Simulation summary

compound, symmetry, system, theory, remark, formation energy [eV per atom]
tetragonal HgTe₇Zn₆, I4̄m2, -, optB88-vdW, doubtful: it includes the strain energy of another functional's geometry, -0.30
cubic In₂Sn, Fm3̄m, -, vdW-DF-cx, -, 0.06
monoclinic Al₅As₇PSb₃, Pm, -, MACE-MPA-0 (machine-learned potential), -, -0.15
orthorhombic Ba₂Pb₄PdPt, Amm2, -, PET-MAD-S 1.6 (machine-learned potential), -, -0.66
BaBiSe2F, P4/nmm, -, PBEsol, -, -1.76
hexagonal C₂CdSiTi₄, P6̄m2, -, r²SCAN, -, -0.78
hexagonal As₄N₃O₆Rb, P6/mmm, -, LDA, -, -1.12
tetragonal Fe₅GePb₂, I4/mmm, -, SevenNet-0 (machine-learned potential), -, 0.41
orthorhombic TlZr₅, Cmmm, -, r²SCAN, -, -0.09
tetragonal Cu₅MnSb, P4/mmm, -, LDA, -, 0.21
K2TiFCl4, P4/mmm, -, OFR2, doubtful: it includes the strain energy of another functional's geometry, -2.25
monoclinic Hf₄S₃Se₅, Pm, "ordered, space group Pm, 33% unlike pairs", r2SCAN+D3(BJ), -, -1.67
rhombohedral CSbZr₆, R3̄, -, r²SCAN, -, -0.49
cubic Fe₃Ta, Pm3̄m, -, r²SCAN, doubtful, 0.16
tetragonal Ag₆CdIn, P4/mmm, -, PBEsol, -, -0.06
rhombohedral CuFeO₃, R3̄, -, r²SCAN, doubtful: it includes the strain energy of another functional's geometry, -1.05